aqueous-phase [MoO₃(C₂H₄NO₂)(H₂O)]−, distorted octahedral, singlet, ligand bound by 1 amine N and 1 carboxyl O; ligand, in any protonation state: glycinate
functional: B3LYP-D4/C-PCM with no outer waters
Mo–O_carboxyl bond distance: 2.169 Å
bond distance between the molybdenum centre and the ligand's amine N atom: 2.340 Å
shortest bond length from Mo to oxo: 1.734 Å
longest bond length from Mo to oxo: 1.747 Å
Mo–OH2 bond length: 2.456 Å